{"compound": "Na2WO4 (sodium tungstate)", "space_group": "Fd-3m", "method": "DFT (r2SCAN)", "net magnetic moment μ [Bohr magnetons per atom]": 0.0}
{"compound": "BaB2O4", "space_group": "R-3c", "method": "DFT (r2SCAN)", "electronic dielectric constant": 2.62, "lowest optical phonon frequency at Γ [cm-1]": 35, "top of the phonon spectrum at Γ with the LO–TO correction applied [cm-1]": 1531}
{"compound": "Hf7O10F8", "space_group": "P2_1/m", "method": "hybrid DFT (HSE06)", "theoretical band gap Eg [eV]": 5.9}
{"compound": "cesium rubidium palladium telluride (CsRbPd2Te4)", "space_group": "C222_1", "method": "r2SCAN+rVV10", "calculated density [g/cm3]": 5.57, "formation energy with respect to competing phases [meV per atom]": 44, "cohesive energy [eV per atom]": 3.27}
{"compound": "Ge3Te2Se", "space_group": "P3m1", "method": "r2SCAN, averaged at 300 K", "avg. mh* [m0]": 0.37}
{"compound": "LaCuSi", "space_group": "P63/mmc", "method": "r2SCAN+rVV10", "net magnetic moment μ [Bohr magnetons per atom]": 0.0}
{"compound": "L12 Pt3Zn", "space_group": "Pm-3m", "method": "DFT (r2SCAN)", "calculated density [g/cm3]": 18.17, "formation energy with respect to competing phases [meV per atom]": -5, "density of states at the Fermi level [per eV per atom]": 0.97}
{"compound": "RaAg2Tl", "space_group": "Pmma", "method": "DFT (r2SCAN)", "net magnetic moment μ [Bohr magnetons per atom]": 0.0}
{"compound": "Cs2LiGaAs2", "space_group": "Pmm2", "method": "DFT (r2SCAN)", "average volume per atom [Å^3/atom]": 32}
{"compound": "RuAsO4", "space_group": "Cmmm", "method": "DFT (r2SCAN)", "calculated density [g/cm3]": 6.59, "formation energy with respect to competing phases [meV per atom]": 105, "cohesive energy [eV per atom]": 4.53, "density of states at the Fermi level [per eV per atom]": 0.11}
{"compound": "LiMoCrAl5", "space_group": "P4/mmm", "method": "DFT (PBEsol)", "average volume per atom [Å^3/atom]": 14}
{"compound": "PbGeO3 (lead metagermanate)", "space_group": "R-3", "method": "r2SCAN+rVV10, averaged at 300 K", "avg. mh* [m0]": 0.95}
{"compound": "Tl2SrO2", "space_group": "R-3m", "method": "r2SCAN+rVV10", "DOS effective mass of electrons mde [m0]": 0.28, "electron effective mass in the lightest direction [m0]": 0.20, "electron effective mass in the heaviest direction [m0]": 0.34, "splitting between the lowest and next conduction bands at the conduction band minimum [eV]": 3.82, "hole DOS mass [m0]": 4.80, "effective hole mass mh* along the direction of smallest mass [m0]": 0.61}
{"compound": "strontium palladium arsenide (SrPd2As2)", "space_group": "I4/mmm", "method": "DFT (PBEsol)", "logarithmic average phonon frequency ω_log [meV]": 7.7, "intrinsic London penetration depth [nm]": 52, "coherence length ξ of the defect-free superconductor [nm]": 346, "superconducting gap variation over the Fermi surface [%]": 76, "λ⟨ω²⟩ [meV²]": 91}
{"compound": "NaInCl2", "space_group": "R-3m", "method": "r2SCAN+rVV10", "formation energy from the elements [eV per atom]": -1.5}
{"compound": "Al2TeS4", "space_group": "P4_2/mnm", "method": "hybrid DFT (HSE06)", "theoretical smallest valence-to-conduction band separation at the same k-point [eV]": 3.32}